[PET-OMat-S (machine-learned potential)] HfCr5Ga2 in P-4m2: volume per atom = 13.5 Å³ per atom
[PET-OMat-S (machine-learned potential)] ordered CuScS1.5Te0.5 in #5: volume per atom = 19.9 Å³ per atom